| Formula | Symmetry | System | Functional | Result |
|---|---|---|---|---|
| AsI3 | - | isolated sheet, isotropic in-plane strain of +1% | DFT-PBEsol | ionization energy 6.19 eV |
| tetragonal PbTiO3 | P4mm | - | optB88-vdW | calculated smallest direct gap 2.208 eV |
| ordered Hf0.5Zr0.5ReSi | Amm2, #38 | - | DFT-PBE | density of states within about 0.4 eV of the Fermi level 0.261 states/eV per atom |
| W2V3C5 | I-4m2, #119 | - | DFT (LDA) | volume 11.6 Å³/atom |